First-principles data

r2SCAN+rVV10 run on bare Cu(111) facet, reaction BH3 → BH2* + H* (dissociative adsorption), 0.88 nm² supercell finished: transition-state Bader charge of the reacting Cu atom = 0.06 e, transition-state Bader charge of the reacting B atom = 0.99 e, transition-state Bader charge of the reacting H atom = -0.25 e